First-principles data

We ran HSE06 on Nb7Ru intermetallic (Im-3m) (+3% uniaxial strain along [001]) and found that its density of states within about 0.2 eV of the Fermi energy is 0.898 states/eV per atom, its E_strained − E_unstrained is 9.151 meV atom⁻¹ and its σ_uniaxial (tensile > 0) is 6.245 GPa. When Nb3Pt intermetallic (Pm-3n) (on the lattice of Hf3Pt) is calculated with LDA, the density of states within about 0.2 eV of the Fermi energy is 1.419 states/eV per atom. When Ag3InSn3Bi intermetallic (Pmm2) is calculated with PBEsol, the density of states within about 0.2 eV of the Fermi energy is 0.441 states/eV per atom. When magnesium palladium gallium oxide (Mg2PdGaO6) (R3) is calculated with PBEsol, the density of states within about 0.2 eV of the Fermi energy is 0.584 states/eV per atom. We ran r2SCAN on TaPd intermetallic (P4/nmm) (+2% uniaxial strain along [100]) and found that its density of states within about 0.2 eV of the Fermi energy is 0.530 states/eV per atom, its average Fermi velocity is 4.597 10⁵ m/s, its E_strained − E_unstrained is 2.172 meV atom⁻¹ and its σ_uniaxial (tensile > 0) is 2.212 GPa. When tantalum sulfide (TaS2) (R-3m) is calculated with LDA, the density of states within about 0.2 eV of the Fermi energy is 0.539 states/eV per atom. We ran PBEsol on AgPtAu6 intermetallic (I4/mmm) (+1.5% biaxial strain in the (110) plane) (remark: doubtful) and found that its density of states within about 0.2 eV of the Fermi energy is 0.310 states/eV per atom and its E_strained − E_unstrained is 2.987 meV atom⁻¹. We ran LDA (VWN) on MnP-type NiGe and found that its density of states within about 0.2 eV of the Fermi energy is 0.294 states/eV per atom. We ran r2SCAN on HfPd2Te3Se3 (P3m1) and found that its density of states within about 0.2 eV of the Fermi energy is 0.313 states/eV per atom. When ytterbium palladium arsenide (YbPdAs) (P-62m) (at 4 GPa) is calculated with LDA (VWN), the density of states within about 0.2 eV of the Fermi energy is 2.139 states/eV per atom. When ZrTa2Fe3 (P4/mmm) is calculated with WC, the density of states within about 0.2 eV of the Fermi energy is 0.762 states/eV per atom, the spin polarization near EF is 62.00 % and the maximum site-projected spin moment is 0.936 μB. When AgCu2In4 (R-3m) is calculated with mBEEF, the density of states within about 0.2 eV of the Fermi energy is 0.348 states/eV per atom. We ran PBEsol on MoIr7 intermetallic (P-6m2) (on the lattice of MoCo7) (remark: doubtful) and found that its density of states within about 0.2 eV of the Fermi energy is 0.642 states/eV per atom. We ran OFR2 on Ca3Ag2Ga intermetallic (P4/mmm) (+2% biaxial strain in the (100) plane) and found that its density of states within about 0.2 eV of the Fermi energy is 0.598 states/eV per atom. We ran SOGGA on B19 TiPd (-1% uniaxial strain along [001]) and found that its density of states within about 0.2 eV of the Fermi energy is 1.198 states/eV per atom, its average Fermi velocity is 2.970 10⁵ m/s, its E_strained − E_unstrained is 1.071 meV atom⁻¹ and its σ_uniaxial (tensile > 0) is -1.904 GPa. When SnGePb4 (Cm) (-1% uniaxial strain along [010]) is calculated with WC, the density of states within about 0.2 eV of the Fermi energy is 0.224 states/eV per atom. We ran r2SCAN on TaFe4Zn intermetallic (F-43m) and found that its density of states within about 0.2 eV of the Fermi energy is 0.514 states/eV per atom, its spin polarization near EF is 16.15 %, its Voigt–Reuss–Hill shear modulus is 96.72 GPa, its VRH-averaged elastic modulus E is 244.6 GPa, its elastic stiffness coefficient c11 is 277.3 GPa and its elastic stiffness coefficient c12 is 120.7 GPa. When Mn2Co5Pt intermetallic (P4mm) (+3% biaxial strain in the (110) plane) is calculated with PBEsol, the density of states within about 0.2 eV of the Fermi energy is 1.010 states/eV per atom, the spin polarization near EF is -28.34 %, the maximum site-projected spin moment is 3.349 μB, the E_strained − E_unstrained is 19.29 meV atom⁻¹ and the average in-plane stress (σxx + σyy)/2 (tensile > 0) is 8.430 GPa. When Hf2Pd3Au4 intermetallic (C2/m) (+1.6% uniaxial strain along [010]) is calculated with r2SCAN+D3(BJ)-ATM, the density of states within about 0.2 eV of the Fermi energy is 0.314 states/eV per atom. When barium molybdenum selenide (BaMoSe3) (P6_3/mmc) is calculated with LDA (remark: doubtful), the density of states within about 0.2 eV of the Fermi energy is 0.480 states/eV per atom. We ran AM05 on Sr3Hg2Sn2 (Immm) and found that its density of states within about 0.2 eV of the Fermi energy is 0.435 states/eV per atom. When UCuSn intermetallic (P6_3/mmc) (+3% biaxial strain in the (0001) plane) is calculated with PBEsol+SOC, the density of states within about 0.2 eV of the Fermi energy is 1.518 states/eV per atom, the maximum site-projected spin moment is 2.244 μB and the largest orbital moment magnitude on any atom is 1.021 μB. When Fe2Pd (P-3m1) (on the lattice of Fe2Ni) is calculated with WC, the density of states within about 0.2 eV of the Fermi energy is 1.269 states/eV per atom, the spin polarization near EF is -46.54 % and the maximum site-projected spin moment is 2.632 μB. When Cs2CuTe2 (C2/m) (on the lattice of Cs2PdTe2) is calculated with r2SCAN, the density of states within about 0.2 eV of the Fermi energy is 0.434 states/eV per atom. We ran r2SCAN on InAlB2P4 (P3m1) (-3% biaxial strain in the (0001) plane) and found that its density of states within about 0.2 eV of the Fermi energy is 0.161 states/eV per atom, its E_strained − E_unstrained is 21.24 meV atom⁻¹ and its average in-plane stress (σxx + σyy)/2 (tensile > 0) is -6.612 GPa. When SiTe2 (I4/mcm) is calculated with BEEF-vdW, the density of states within about 0.2 eV of the Fermi energy is 0.334 states/eV per atom. When Ru2CoPt4Cu intermetallic (P4/mmm) (-0.5% biaxial strain in the (001) plane) is calculated with r2SCAN-L, the density of states within about 0.2 eV of the Fermi energy is 0.960 states/eV per atom, the spin polarization near EF is -17.85 % and the maximum site-projected spin moment is 1.982 μB. When Ag2InBi3 intermetallic (Amm2) (+0.5% biaxial strain in the (001) plane) is calculated with r2SCAN+rVV10, the density of states within about 0.2 eV of the Fermi energy is 0.395 states/eV per atom. When Ti2MnPt2CoAl2 (P-4m2) is calculated with LDA, the density of states within about 0.2 eV of the Fermi energy is 0.674 states/eV per atom, the spin polarization near EF is -10.40 % and the maximum site-projected spin moment is 0.268 μB. When YMnIn (C2/m) is calculated with r2SCAN+rVV10, the density of states within about 0.2 eV of the Fermi energy is 0.601 states/eV per atom. We ran HSE06 on strontium zirconium niobium oxide (Sr2ZrNbO6) (Fm-3m) and found that its density of states within about 0.2 eV of the Fermi energy is 0.184 states/eV per atom. When titanium telluride (TiTe2) (P6_3mc) is calculated with rev-vdW-DF2, the density of states within about 0.2 eV of the Fermi energy is 0.519 states/eV per atom.